First-principles data

Formula  Case  Theory  Remark  Transition level above valence band of amorphous InGaZn4O7 (0/-1) [eV]  Transition level below conduction band of amorphous InGaZn4O7 (0/-1) [eV]  Transition level above valence band of amorphous HfO2 (0/-1) [eV]  Transition level below conduction band of amorphous HfO2 (0/-1) [eV]
In-on-Hf substitutional defect near the amorphous HfO2/amorphous InGaZn4O7 heterointerface  layer: amorphous HfO2, distance from interface 2: 1.1 Å, bonded atoms: 6 O  hybrid DFT (HSE06)  one site in one model; a metastable level; not converged with the cell's size; this method missed its lab check  1.15  1.33  1.13  4.42